HSE06 predicts that an O atom (bonded to 1 Si at 1.63 Å and 2 Al at 1.87 to 1.88 Å; 2.5 Å from the defect's centre; 1.1 Å into the amorphous Al2O3 from the interface) at an O vacancy with added F (charge +1; 0.3 Å into the amorphous Al2O3 from the interface) in a stack of amorphous SiO₂ with an amorphous Al₂O₃ overlayer (remark: one small model of the interface; includes a wider rearrangement of the stack) has a net charge on O from ground-state IAO population analysis of -0.87 e.
HSE06 gives an O atom (bonded to 2 Si at 1.63 to 1.64 Å with an angle of 131°; 5.3 Å from the defect's centre; 1.6 Å into the amorphous SiO2 from the interface) at a regular Si-Si bond with added F (charge +1; 0.6 Å into the Si from the interface) in a stack of SiO2 on Si(001) (model 3) (remark: one small model of the interface; the passivant doesn't stay bonded at the defect; the named bond stays whole, and another breaks) a net charge on O from ground-state IAO population analysis of -0.90 e.
HSE06 gives an O atom (bonded to 1 Si at 1.63 Å and 2 Hf at 2.05 to 2.19 Å; 5.9 Å into the amorphous HfSiO4 from the interface) in a stack of HfSiO4 on Si(001) (remark: one small model of the interface) a net charge on O from ground-state IAO population analysis of -0.84 e.
HSE06 gives an O atom (bonded to 2 Zr at 2.04 to 2.16 Å and 1 Hf at 2.07 Å; 2.4 Å from the defect's centre; 2.9 Å into the orthorhombic Hf0.5Zr0.5O2 from the interface) at an O vacancy (charge 0; 1.8 Å into the orthorhombic Hf0.5Zr0.5O2 from the interface) in a stack of orthorhombic Hf0.5Zr0.5O2(100) on amorphous SiO2 (remark: one small model of the interface; the alloy is an ordered stand-in) a net charge on O from ground-state IAO population analysis of -0.76 e.
HSE06 gives an O atom (bonded to 2 Si at 1.61 to 1.65 Å with an angle of 140°; 3.2 Å from the defect's centre; 0.5 Å into the amorphous Si4O5N2 from the interface) at interstitial H (charge -1; 0.7 Å into the Si from the interface) in a stack of Si₄O₅N₂-covered Si(001) (remark: one small model of the interface) a net charge on O from ground-state IAO population analysis of -0.89 e.
HSE06 predicts that an O atom (bonded to 2 Zn at 1.85 to 1.87 Å and 1 In at 2.01 Å; 3.8 Å from the defect's centre; at the interface) at an O vacancy with added F (charge +1; 0.8 Å into the amorphous InGaZnO4 from the interface) in a stack of amorphous HfO2 on amorphous InGaZnO4 (remark: one small model of the interface; includes a wider rearrangement of the stack; atoms move off their sites) has a net charge on O from ground-state IAO population analysis of -1.17 e.
HSE06 predicts that an O atom (bonded to 2 Al at 1.73 to 1.83 Å with an angle of 131°; 4.6 Å from the defect's centre; 2.7 Å into the amorphous Al2O3 from the interface) at an As vacancy (charge +3; 1.9 Å into the In0.5Ga0.5As from the interface) in a stack of Al₂O₃/cation-terminated In₀.₅Ga₀.₅As(001) (remark: one small model of the interface; the alloy is an ordered stand-in; includes a wider rearrangement of the stack; a bond of the stack has broken) has a net charge on O from ground-state IAO population analysis of -0.92 e.
HSE06 gives an O atom (bonded to 1 Zn at 1.86 Å and 2 Ga at 1.87 to 1.89 Å; 1.8 Å into the amorphous InGaZnO4 from the interface) in a stack of model 2 of an amorphous SiO₂ film on amorphous InGaZnO₄ (remark: one small model of the interface) a net charge on O from ground-state IAO population analysis of -0.95 e.
HSE06 predicts that an O atom (bonded to 1 Si at 1.63 Å and 2 Hf at 2.02 to 2.35 Å; 3.3 Å from the defect's centre; at the interface) at an O vacancy (charge -1; spin moment 1 μB; 0.2 Å into the monoclinic HfO2 from the interface) in a stack of monoclinic HfO2(001) on amorphous SiO2 (remark: one small model of the interface) has a net charge on O from ground-state IAO population analysis of -0.85 e.
HSE06 predicts that an O atom (bonded to 1 Si at 1.67 Å and 2 Al at 1.80 to 2.25 Å; 0.4 Å into the amorphous Al2O3 from the interface) in a stack of amorphous Si₃N₄ with an amorphous Al₂O₃ overlayer (remark: one small model of the interface) has a net charge on O from ground-state IAO population analysis of -0.89 e.
HSE06 predicts that an O atom (bonded to 1 Al at 1.86 Å and 2 Zr at 2.05 to 2.13 Å; 2.9 Å from the defect's centre; 1.6 Å into the amorphous ZrO2 from the interface) at an O vacancy (charge +1; spin moment 1 μB; 3.1 Å into the amorphous ZrO2 from the interface) in a stack of amorphous Al₂O₃ with an amorphous ZrO₂ overlayer (remark: one small model of the interface; includes a wider rearrangement of the stack) has a net charge on O from ground-state IAO population analysis of -0.83 e.
HSE06 predicts that an O atom (bonded to 3 Al at 1.77 to 1.92 Å; 5.0 Å into the amorphous Al2O3 from the interface) in a stack of amorphous InGaZn₄O₇ with an amorphous Al₂O₃ overlayer (remark: one small model of the interface) has a net charge on O from ground-state IAO population analysis of -0.89 e.
HSE06 predicts that an O atom (bonded to 3 Hf at 2.16 to 2.23 Å; 1.5 Å into the amorphous HfO2 from the interface) in a stack of HfO₂-covered Ge(001) (remark: one small model of the interface) has a net charge on O from ground-state IAO population analysis of -0.88 e.
HSE06 gives an O atom (bonded to 2 Si at 1.65 Å with an angle of 123°; 0.6 Å into the amorphous SiO2 from the interface) in a stack of SiO₂ layer on the 4H-SiC(11-20) surface (remark: one small model of the interface) a net charge on O from ground-state IAO population analysis of -0.89 e.
HSE06 predicts that an O atom (bonded to 1 Si at 1.62 Å and 3 La at 2.52 to 2.87 Å; 0.3 Å into the amorphous La2O3 from the interface) in a stack of amorphous SiO₂ with an amorphous La₂O₃ overlayer (remark: one small model of the interface) has a net charge on O from ground-state IAO population analysis of -0.88 e.
HSE06 on HSE06+D3(BJ) geometries predicts that an O atom (bonded to 5 Hf at 2.06 to 2.69 Å; 4.1 Å into the amorphous HfO2 from the interface) in a stack of a-HfO₂ on monolayer WSe₂ (remark: one small model of the interface) has a net charge on O from ground-state IAO population analysis of -0.81 e.
HSE06 predicts that an O atom (bonded to 1 Al at 1.76 Å, 1 Ga at 1.99 Å and 1 In at 2.26 Å; 2.7 Å from the defect's centre; 0.6 Å into the amorphous In3GaZn2O8 from the interface) at an O vacancy (charge 0; 2.8 Å into the amorphous In3GaZn2O8 from the interface) in a stack of amorphous In₃GaZn₂O₈ with an amorphous Al₂O₃ overlayer (remark: one small model of the interface; includes a wider rearrangement of the stack) has a net charge on O from ground-state IAO population analysis of -0.87 e.
HSE06 gives an O atom (bonded to 1 Al at 1.84 Å and 3 Hf at 2.07 to 2.46 Å; 0.5 Å into the amorphous HfO2 from the interface) in a stack of amorphous Al₂O₃ with an amorphous HfO₂ overlayer (remark: one small model of the interface) a net charge on O from ground-state IAO population analysis of -0.82 e.
HSE06 gives an O atom (bonded to 4 Ga at 1.88 to 2.08 Å; 6.0 Å into the β-Ga2O3 from the interface) in a stack of amorphous Al2O3 on β-Ga2O3(-201) (remark: one small model of the interface; the glass has partly ordered) a net charge on O from ground-state IAO population analysis of -0.74 e.
HSE06 gives an O atom (bonded to 2 Si at 1.64 to 1.65 Å with an angle of 127°; 6.1 Å into the amorphous SiO2 from the interface) in a stack of nitrided SiO2 on Si0.75Ge0.25(110) strained to Si (remark: one small model of the interface) a net charge on O from ground-state IAO population analysis of -0.92 e.
HSE06 predicts that an O atom (bonded to 3 Hf at 2.04 to 2.14 Å; 6.1 Å into the amorphous HfO2 from the interface) in a stack of HfO₂ on GaAs(001) (Ga-term.) (remark: one small model of the interface) has a net charge on O from ground-state IAO population analysis of -0.77 e.
HSE06 gives an O atom (bonded to 3 Al at 1.78 to 1.81 Å; 5.2 Å into the amorphous Al2SiO5 from the interface at the N face (000-1) of GaN) in a stack of Al2SiO5 on GaN(0001) (remark: one small model of the interface) a net charge on O from ground-state IAO population analysis of -0.92 e.
HSE06 predicts that an O atom (bonded to 3 Al at 1.71 to 1.87 Å; 2.7 Å from the defect's centre; 5.2 Å into the amorphous Al2O3 from the interface at the Ga face (0001) of Al0.25Ga0.75N) at an O vacancy (charge +1; spin moment 1 μB; 3.2 Å into the amorphous Al2O3 from the interface at the N face (000-1) of Al0.25Ga0.75N) in a stack of Al₂O₃-on-Al₀.₂₅Ga₀.₇₅N heterostructure with (0001) substrate orientation (remark: one small model of the interface; the glass has partly ordered) has a net charge on O from ground-state IAO population analysis of -0.89 e.
HSE06 gives an O atom (bonded to 2 Si at 1.63 to 1.65 Å with an angle of 150°; 1.7 Å from the defect's centre; 0.1 Å into the amorphous SiO2 from the Si/SiO2 interface at the channel's lower face) at a Si dangling bond (backed by two Si and one O) (charge 0; spin moment 1 μB; 0.5 Å into the Si from the Si/SiO2 interface at the channel's lower face) in a stack of Al2O3/SiO2 on Si(001) (remark: one small model of the interface) a net charge on O from ground-state IAO population analysis of -0.88 e.